Compound; Theory; Remark; Result
PtTe₂(0001)/AlGaN₂(010) [wurtzite (10-10)]; r²SCAN+rVV10 with HSE06 band edges; this method failed a lab check: a barrier's change between two metals on one substrate; "Schottky barrier Φn 2.44 eV; Schottky barrier Φp 1.95 eV"
Co(10-10)/1L-PtSe₂ junction; r²SCAN+rVV10 with HSE06 band edges; this method failed a lab check: a barrier's change between two contacts, against spectra; "Schottky barrier Φn 1.08 eV; Schottky barrier Φp 0.665 eV"
PtGe₂(010)/Sr₃V₂O₈(01-12); r²SCAN+rVV10 with HSE06 band edges; this method failed a lab check: a barrier's change between two metals on one substrate; "Schottky barrier Φn 0.718 eV; Schottky barrier Φp 4.51 eV"
NiSi₂(110)/SiC₂N₄(110); r²SCAN+rVV10 with HSE06 band edges; this method failed a lab check: a barrier's change between two metals on one substrate; "Schottky barrier Φn 2.76 eV; Schottky barrier Φp 2.80 eV"
MoSi₂/InP(110) interface; r²SCAN with HSE06 band edges; "this method failed a lab check: a barrier's change between two contacts on one III–V crystal; this method failed a lab check: a barrier's change between two nitrides or other such compounds on Si or Ge"; "Schottky barrier Φn 0.350 eV; Schottky barrier Φp 0.986 eV"
TaN/GaSb(110) interface; r²SCAN with HSE06 band edges; "this method failed a lab check: a barrier's change between two contacts on one III–V crystal; this method failed a lab check: a barrier's change between two nitrides or other such compounds on Si or Ge"; "Schottky barrier Φn 0.498 eV; Schottky barrier Φp 0.0391 eV"
RuAl(110) on AlF3(11−20) (rhombohedral trifluoride structure); r²SCAN+rVV10 with HSE06 band edges; -; Schottky barrier Φn 1.67 eV
P63/mmc Tl(10-10) on P63/mmc Mg3BN3(10-10); r²SCAN+rVV10 with HSE06 band edges; this method failed a lab check: a barrier's change between two metals on one substrate; "Schottky barrier Φn 0.792 eV; Schottky barrier Φp 1.79 eV"
monolayer SnO on Zr(0001); r²SCAN+rVV10 with HSE06 band edges; this method failed a lab check: a barrier's change between two contacts, against spectra; "Schottky barrier Φn 1.59 eV; Schottky barrier Φp 2.40 eV"
tetragonal MoO₂(101)/Sr₃V₂O₈(01-12), coincidence cell 3; r²SCAN+rVV10 with HSE06 band edges; this method failed a lab check: a barrier's change between two metals on one substrate; "Schottky barrier Φn 1.06 eV; Schottky barrier Φp 4.17 eV"
LiNbO₃(11−20) covered by Ga(010); r²SCAN+rVV10 with HSE06 band edges; -; Schottky barrier Φn 0.619 eV
B₁₃C₂(01-15)/AlP(110); r²SCAN+rVV10 with HSE06 band edges; this method failed a lab check: a barrier's change between two metals on one substrate; "Schottky barrier Φn 0.806 eV; Schottky barrier Φp 1.46 eV"